Computed values

## orthorhombic dizinc titanate (Zn2TiO4) (Imma), neutral V_Zn (6-fold site), relative to the pure elements, supercell of 28 atoms
DFT-PBEsol results
formation energy: 4.58 eV

## cubic dimagnesium germanide, Mo_Mg, 1/32 substitution
N12 results
remark: doubtful: it includes the strain energy of another functional's geometry
energy of substitution: 2.19 eV

## NbTe3, Zr substituting for Nb in a sheet, 1 in 8
DFT-PBEsol results
energy of substitution: -0.97 eV

## trigonal Rh5Co8Ni3 (P3m1), Pt_Co (site 1 of 8), x_Pt = 12.5%
AM05 results
N(E) within ~0.4 eV of EF: 1.223 states/eV per atom
spin polarization ratio near the Fermi energy: -25.02 %
total magnetic moment per cell: 15.8 μB
maximum site-projected spin moment: 1.787 μB

## Ta2TiSiC4 (P3m1), Sc substituting for Ta (site 1 of 2), 1 in 8
AM05 results
N(E) within ~0.4 eV of EF: 0.305 states/eV per atom

## monoclinic Ti3CuAl2 (P2/m), Mn_Cu, 1/4 substitution
DFT-r2SCAN results
energy of substitution: 0.49 eV

## orthorhombic MnIr5 (Cmmm)
DFT-PBEsol results
remark: without LO-TO splitting
maximum zone-center phonon frequency (no LO-TO splitting): 237 cm^-1

## orthorhombic Ce2U2B3C5 (Pmm2)
SevenNet-0 (machine-learned potential) results
volume: 12.2 Å3/atom

## La3Pd3Ag3Al5Ga (P2), far pair
DFT-HSE06 results
N(E) within ~0.4 eV of EF: 0.534 states/eV per atom

## trigonal Ru3Co2(10-10) slab (P-3m1), 4.6 Å thin film
DFT-PBEsol results
N(E) within ~0.2 eV of EF: 1.564 states/eV per atom
spin polarization ratio near the Fermi energy: -10.08 %
maximum site-projected spin moment: 1.615 μB

## Ag3Cu, (0001) film, slab thickness of about 9 Å
DFT-r2SCAN results
work function Φ: 4.48 eV

## Ni2SnTe2 (P63/mmc)
DFT (LDA) results
E_form: -0.20 eV/atom

## FeCoRu2Ga4 (I4mm)
BEEF-vdW results
magnetic moment per atom: 0.23 μ_B/atom

## LaPdGeN (P4/nmm), (100) surface, 7.9 Å film
HISS results
remark: doubtful: it includes the strain energy of another functional's geometry
surface formation energy: 1.04 J/m2

## Pd5Ni (R32), (10-10) surface, 8.1 Å film
r2SCAN+rVV10 results
remark: doubtful: it includes the strain energy of another functional's geometry
surface formation energy: 2.04 J/m2

## Mg2ScSn3, (100) film, ~9 Å thick ({110} of the parent tetragonal lattice), outermost Mg replaced by In
DFT-PBEsol results
theoretical bandgap: 0.00 eV

## Zr3Ir4 (R-3), Au substituting for Ir (14-fold site), 1 in 16
OFR2 results
remark: doubtful: it includes the strain energy of another functional's geometry
energy of substitution: 0.02 eV

## CdHg5S2Se4 (P1)
PET-OMAD-S (machine-learned potential) results
modulus of rigidity (Hill average): 13.91 GPa
VRH Young's modulus: 38.34 GPa
frequency of the highest optical mode at Γ in the computed cell: 261.2 cm^-1
alloy formation enthalpy from the Cc parent compounds Cd3SSe2 and Hg3SSe2: 0.351 meV per atom
Poisson's ratio (Voigt–Reuss–Hill average): 0.378
polycrystalline longitudinal sound velocity: 3.068 km s⁻¹

## AlB2-type ScZn2, neutral V_Sc, Sc-rich limit, 36-atom supercell
MACE-MPA-0 (machine-learned potential) results
formation energy: 2.34 eV

## CoCu3Al4 (P4/mmm), (110) surface, 4.1 Å film
DFT-r2SCAN results
work function Φ: 4.64 eV

## SiAsS (P-1)
HSE03 results
electron effective mass: 0.52 m₀

## PuCoC2 (Amm2), (010) surface, 9.0 Å film
rVV10 results
remark: doubtful
N(E) within ~0.2 eV of EF: 1.465 states/eV per atom
spin polarization ratio near the Fermi energy: 92.17 %
maximum site-projected spin moment: 4.792 μB

## monoclinic Ge7Si3C4 (Cm), neutral V_Ge (site 3 of 7), relative to the pure elements, supercell of 42 atoms
DFT-HSE06 results
remark: doubtful: it includes the strain energy of another functional's geometry
formation energy: 2.70 eV

## monoclinic Sr3Pd2Sn3(010) slab (C2/m), 4.7 Å thin film
DFT-HSE06 results
remark: doubtful: it includes the strain energy of another functional's geometry
surface formation energy: 0.90 J/m2